| Formula | Symmetry | Functional | Result |
|---|---|---|---|
| ZrNi4Ge2 | P42/mnm | r²SCAN | EFG tensor eigenvalue Vzz for Zr 1.87 ×10²¹ V/m²; zirconium electric field gradient (EFG) asymmetry parameter 0.38; Zr quadrupolar coupling constant CQ (absolute value) 7.95 MHz; highest zero-field quadrupole resonance frequency of the Zr nuclei 2.32 MHz; EFG tensor eigenvalue Vzz for Ni 0.58 ×10²¹ V/m²; nickel electric field gradient (EFG) asymmetry parameter 0.23 |
| CaAu11In | #12 | r²SCAN | EFG tensor eigenvalue Vzz for Ca 0.32 ×10²¹ V/m²; calcium electric field gradient (EFG) asymmetry parameter 0.43; Ca quadrupolar coupling constant CQ (absolute value) 0.311 MHz; highest zero-field quadrupole resonance frequency of the Ca nuclei 0.065 MHz; EFG tensor eigenvalue Vzz for In -9.55 ×10²¹ V/m²; indium electric field gradient (EFG) asymmetry parameter 0.05 |
| BaGa4O7 | #31 | r²SCAN | EFG tensor eigenvalue Vzz for Ba 6.42 ×10²¹ V/m²; barium electric field gradient (EFG) asymmetry parameter 0.14; Ba quadrupolar coupling constant CQ (absolute value) 36.6 MHz; highest zero-field quadrupole resonance frequency of the Ba nuclei 18.4 MHz |
| Zr3Ti2Au3 | P63/mcm | r²SCAN | EFG tensor eigenvalue Vzz for Zr -5.17 ×10²¹ V/m²; zirconium electric field gradient (EFG) asymmetry parameter 0.53; Zr quadrupolar coupling constant CQ (absolute value) 22.0 MHz; highest zero-field quadrupole resonance frequency of the Zr nuclei 6.28 MHz; EFG tensor eigenvalue Vzz for Ti 2.10 ×10²¹ V/m²; titanium electric field gradient (EFG) asymmetry parameter 0.00 |